Calculated properties

ThSe₂Cl₂ (space group C2/m); PET-MAD-S 1.6+D3(BJ) (machine-learned potential); lowest optical phonon at the zone centre (negative if imaginary) 42.91 cm⁻¹
HfCoNiGa (space group F4̄3m); PBEsol; lowest optical phonon at the zone centre (negative if imaginary) 150.6 cm⁻¹
Co₂Ni₃As₂ (space group Ibam); PET-OMat-S (machine-learned potential); lowest optical phonon at the zone centre (negative if imaginary) 30.17 cm⁻¹
NiAu₄Zn₃ (space group P4/mmm); PBEsol; lowest optical phonon at the zone centre (negative if imaginary) 46.12 cm⁻¹
AgBi₂S₃F (space group P2₁/m); PBEsol; lowest optical phonon at the zone centre (negative if imaginary) 20.04 cm⁻¹
Hf₂RuSi₂ (space group C2/m); PBEsol; lowest optical phonon at the zone centre (negative if imaginary) 99.29 cm⁻¹
MgIn2Po4 (space group I-42m); PET-MAD-S 1.6 (machine-learned potential); lowest optical phonon at the zone centre (negative if imaginary) 36.54 cm⁻¹
Ta₃W₃Mo (space group R3m); MACE-MPA-0 (machine-learned potential); lowest optical phonon at the zone centre (negative if imaginary) 120.5 cm⁻¹
Y₅AuTe₄ (space group I4/m); PET-OMAD-S (machine-learned potential); lowest optical phonon at the zone centre (negative if imaginary) 48.55 cm⁻¹
BiSb3Te6 (space group P21/m); PET-MAD-S 1.6 (machine-learned potential); lowest optical phonon at the zone centre (negative if imaginary) 21.54 cm⁻¹
ScZrNi₂ (space group Fm3̄m); SevenNet-l3i5 (machine-learned potential); lowest optical phonon at the zone centre (negative if imaginary) 19.46 cm⁻¹
Pb5HgTe6 (space group C2/m); PBEsol; lowest optical phonon at the zone centre (negative if imaginary) 14.40 cm⁻¹
Co₃PdNi₆ (space group P2₁/m); EAM (force field); lowest optical phonon at the zone centre (negative if imaginary) 92.90 cm⁻¹
MnPt₆Zn₅ (space group Cmmm); PBEsol (remark: not the ground state); lowest optical phonon at the zone centre (negative if imaginary) 76.22 cm⁻¹
In₂Ga₆Se₇S (space group Cm); rVV10; lowest optical phonon at the zone centre (negative if imaginary) 40.04 cm⁻¹
AgAu₃Sn (space group C2/c); PBEsol; lowest optical phonon at the zone centre (negative if imaginary) 42.66 cm⁻¹